Calculated properties

Task: estimate the DFT (PBE) result for a 2D sheet of Sn₄S₃O (remark: doubtful: it includes the strain energy of another functional's geometry).
Answer: enthalpy of mixing from the two-dimensional end members SnO and SnS of the same structure type 40.83 meV per atom